Ca3Nb2O8 [R-3m] by SevenNet-0 (machine-learned potential) → E_form -2.8 eV/atom